- gaseous SnBr⁻, triplet, anion of: tin monobromide: ωB97M-V//ωB97X-D3(BJ) (remark: the singlet is spin-contaminated, so the true gap is probably about twice this) singlet–triplet electronic energy gap (ES − ET) 0.19 eV
- gaseous TiBr3⁻, triplet, anion of: titanium tribromide: ωB97M-V//ωB97X-D3(BJ) (remark: the singlet is spin-contaminated, so the true gap is probably about twice this) singlet–triplet electronic energy gap (ES − ET) 0.31 eV
- gaseous IrHCl⁻, triplet, anion of: chlorohydridoiridium: r2SCAN-D4//ωB97X-D3(BJ) (remark: the singlet is spin-contaminated, so the true gap is probably about twice this) singlet–triplet electronic energy gap (ES − ET) 0.42 eV
- gaseous TaMe2⁻, triplet, anion of: dimethyltantalum: ωB97M-V//ωB97X-D3(BJ) (remark: the singlet is spin-contaminated, so the true gap is probably about twice this; a ground state's spin is unsure) singlet–triplet electronic energy gap (ES − ET) 0.32 eV
- gaseous Co(acac)2⁻, triplet, anion of: bis(acetylacetonato)cobalt: B2GP-PLYP-D3(BJ)//ωB97X-D3(BJ) (remark: the singlet is spin-contaminated, so the true gap may differ much; a ground state's spin is unsure; spin-contaminated; an electronic state is unsure) singlet–triplet electronic energy gap (ES − ET) -1.13 eV
- gaseous AuI2⁺, triplet, cation of: gold diiodide: r2SCAN-D4//ωB97X-D3(BJ) (remark: the singlet is spin-contaminated, so the true gap is probably about twice this; a ground state's spin is unsure) singlet–triplet electronic energy gap (ES − ET) 0.16 eV
- gaseous Rh(NH3)⁺, triplet, cation of: amminerhodium: ωB97M-V//ωB97X-D3(BJ) (remark: the singlet is spin-contaminated, so the true gap is probably about twice this) singlet–triplet electronic energy gap (ES − ET) 0.27 eV
- gaseous IrMeCl2, name: dichloro(methyl)iridium: B2GP-PLYP-D3(BJ)//ωB97X-D3(BJ) (remark: the singlet is spin-contaminated, so the true gap is probably about twice this) singlet–triplet electronic energy gap (ES − ET) 0.32 eV
- gaseous PdS, name: palladium monosulfide: ωB97M-V//ωB97X-D3(BJ) (remark: the singlet is spin-contaminated, so the true gap is probably about twice this) singlet–triplet electronic energy gap (ES − ET) 0.28 eV
- gaseous Co(allyl)(CO), name: (allyl)(carbonyl)cobalt: PBE0-D3(BJ)//ωB97X-D3(BJ) (remark: the singlet is spin-contaminated, so the true gap is probably about twice this) singlet–triplet electronic energy gap (ES − ET) 0.45 eV
- gaseous ZrF(OH), name: fluoro(hydroxo)zirconium: ωB97M-V//ωB97X-D3(BJ) (remark: the singlet is spin-contaminated, so the true gap may differ much; a ground state's spin is unsure) singlet–triplet electronic energy gap (ES − ET) 0.02 eV
- gaseous OsF6, name: osmium hexafluoride: PBE0-D3(BJ)//ωB97X-D3(BJ) (remark: the singlet is spin-contaminated, so the true gap is probably about twice this) singlet–triplet electronic energy gap (ES − ET) 0.32 eV
- gaseous Ni(O)H⁻, triplet, anion of: hydridooxonickel: ωB97M-V//ωB97X-D3(BJ) (remark: the singlet is spin-contaminated, so the true gap is probably about twice this) singlet–triplet electronic energy gap (ES − ET) 0.52 eV
- gaseous TiBr⁻, triplet, anion of: titanium monobromide: r2SCAN-D4//ωB97X-D3(BJ) (remark: the singlet is spin-contaminated, so the true gap is probably about twice this) singlet–triplet electronic energy gap (ES − ET) 0.53 eV
- gaseous Nb(OMe)2⁺, triplet, cation of: dimethoxoniobium: PBE0-D3(BJ)//ωB97X-D3(BJ) (remark: the singlet is spin-contaminated, so the true gap is probably about twice this) singlet–triplet electronic energy gap (ES − ET) 0.28 eV
- gaseous RuH(PF3)⁻, triplet, anion of: hydrido(trifluorophosphine)ruthenium: ωB97M-V//ωB97X-D3(BJ) (remark: the singlet is spin-contaminated, so the true gap is probably about twice this) singlet–triplet electronic energy gap (ES − ET) 0.35 eV